Calculated properties

According to LDA, Ag2SiTeO6 (space group R3) (+3.6% biaxial strain in the (0001) plane) has a strain normal to the (0001) plane of -4.015 %.